First-principles data

Compound  System  Theory  Remark  Result
amorphous HfO2 with 6.7 OH per 100 Å² of surface  reaction O-H* + Hf(NEtMe)4 → O-Hf(NEtMe)3* + HNEtMe (Hf(NEtMe)4 = tetrakis(ethylmethylamido)hafnium), 1.19 nm² cell  r²SCAN+rVV10  one patch of a glass that a learned potential made  lower bound on the imaginary frequency of the transition state 341 1/cm; ZPE(TS) − ZPE(separated reactants) 0.07 eV
(0001) face of ruthenium with atomic oxygen adsorbed in one of every four hcp hollows (2×2 periodicity)  reaction Hf(NMe2)4 → C8H23HfN4* + H* (by C-H scission, on the surface's metal atoms; Hf(NMe2)4 = tetrakis(dimethylamido)hafnium) at a full inhibitor layer of (dimethylamino)trimethylsilane (bound by SiMe3(NMe2) → SiC3H9* + C2H6N*; 1.1 per nm²), 1.76 nm² cell  r²SCAN+rVV10  the inhibitors move aside, over an unknown barrier  Bader charge of the reacting Ru atom at the transition state 0.27 e; Bader charge of the reacting C atom at the transition state 0.36 e; Bader charge of the reacting H atom at the transition state -0.10 e
amorphous SiO2 with 4.1 OH per 100 Å² of surface  reaction O-H* + Mn(EtCp)2 → O-Mn(EtCp)* + EtCpH (Mn(EtCp)2 = bis(ethylcyclopentadienyl)manganese), 1.45 nm² cell  ωB97M-V//r²SCAN+rVV10  r2SCAN+rVV10 missed its lab check on barriers; one patch of a glass that a learned potential made; the gas's spin state is unsure; the slab has a lower form  energy of the transition state with respect to the separated reactants -0.75 eV
clean (100) surface of TiN  reaction 2 PC4H10O3* → PC4H10O2* + PC4H9O3* + HO* at a full inhibitor layer of butylphosphonic acid (bound by BuPO3H2 → PC4H10O3* + ½ H2; 5.6 per nm²), 1.78 nm² cell  RPBE//r²SCAN+rVV10  r2SCAN+rVV10 missed its lab check on layers' densities and losses  activation energy 2.95 eV
amorphous TiO2 with 4.1 OH per nm²  TiCl4 adsorbed on a full inhibitor layer of acetylacetone (enol) (bound by Hacac + OH* → C5H7O2* + H2O; 2.0 per nm²), less one molecule per cell,, 1.46 nm² cell, gas at 10 Pa  transition-state theory on ωB97M-V//r²SCAN+rVV10  not checked against measurements; a better pose may have been missed; one patch of a glass that a learned potential made; with estimated vibrations  lg θ_eq for molecular adsorption at 250 °C, with no reactions considered -3.3
bare Cu(111)  reaction CoCp(CO)2 → Co(C5H5)(CO)* + CO* (CoCp(CO)2 = dicarbonyl(cyclopentadienyl)cobalt) at a full inhibitor layer of acetylacetone (enol) (bound by Hacac → C5H7O2* + ½ H2; 2.7 per nm²), less one molecule per cell,, 1.48 nm² cell, gas at 10 Pa  transition-state theory on r²SCAN+rVV10  not checked against measurements; an unconfirmed saddle; the inhibitors move aside, over an unknown barrier; the product can fall back, so it assumes a further step that takes 1 s; with estimated vibrations  log10 of net reaction events per site per second at 150 °C, disregarding competing reactions 2.5; log10 of net reaction events per site per second at 250 °C, disregarding competing reactions 0.5; log10 of net reaction events per site per second at 350 °C, disregarding competing reactions -1.7
Si(100)-(2×1) surface with one OH and one H per dimer and all OH groups aligned on one side of the row  reaction O-[C3H9Si]* + MoCl5 → O-MoCl4* + [C3H9Si]Cl at a full inhibitor layer of (dimethylamino)trimethylsilane (bound by SiMe3(NMe2) + H* → SiC3H9* + C2H7N; 3.4 per nm²), less one molecule per cell,, 1.18 nm² cell, gas at 10 Pa  transition-state theory on r²SCAN+rVV10  not checked against measurements; an electron may have moved between the precursor and the surface; an unconfirmed saddle; its electronic state is in doubt; with estimated vibrations  log10 of net reaction events per site per second at 250 °C, disregarding competing reactions -11.2; log10 of net reaction events per site per second at 400 °C, disregarding competing reactions -9.0; log10 of net reaction events per site per second at 550 °C, disregarding competing reactions -7.6
amorphous Al2O3 with 7.2 OH per 100 Å² of surface  Mo(CO)6 adsorbed on a full inhibitor layer of butyltrihydroxysilane (bound by Si(nBu)(OH)3 + OH* → SiC4H11O3* + H2O; 3.6 per nm²), 1.11 nm² cell  r²SCAN+rVV10  not checked against measurements; one patch of a glass that a learned potential made; the reference layer relaxed to a lower form; the slab has a lower form  non-dissociative adsorption energy (negative if bound) -0.52 eV
clean tungsten (110) surface  reaction HfCp2Me2 → Hf(C5H5)2Me* + Me* (HfCp2Me2 = bis(cyclopentadienyl)dimethylhafnium) at a full inhibitor layer of aniline (bound by aniline → C6H6N* + ½ H2; 2.7 per nm²), 1.48 nm² cell, gas at 10 Pa  transition-state theory on rev-vdW-DF2//r²SCAN+rVV10  not checked against measurements; from a constrained structure, not a true saddle; its electronic state is in doubt; the final products' energy is unknown; with estimated vibrations  log10 of net reaction events per site per second at 150 °C, disregarding competing reactions -32.3; log10 of net reaction events per site per second at 250 °C, disregarding competing reactions -26.9; log10 of net reaction events per site per second at 350 °C, disregarding competing reactions -23.2
H-terminated Si0.5Ge0.5(100)-(2×1) (one H per dimer atom)  reaction Ge-H* + RuO4 → Ge-(RuO4·H)*, 1.22 nm² cell, gas at 10 Pa  transition-state theory on optB88-vdW//r²SCAN+rVV10  r2SCAN+rVV10 missed its lab check on sticking probabilities; a lower, reacted state exists; one random arrangement of the alloy; with estimated vibrations  log10[k(250 °C)/s⁻¹] for the adsorbed precursor state reacting 11.8
model native oxide of W: a-WO3, 4.1 OH nm⁻²  reaction O-H* + MoCl5 → O-MoCl4* + HCl at a full inhibitor layer of trimethoxy(propyl)silane (bound by Si(nPr)(OMe)3 + H* → SiC5H13O2* + CH4O; 2.0 per nm²), less one molecule per cell,, 1.46 nm² cell  HSE06-D3(BJ)//r²SCAN+rVV10  not checked against measurements; from a constrained structure, not a true saddle; its electronic state is in doubt; one patch of a glass that a learned potential made  energy of the transition state with respect to the separated reactants -0.08 eV; activation barrier from the adsorbed state 0.99 eV; TS energy on the inhibited surface relative to that on the uninhibited surface, each at its best site 0.17 eV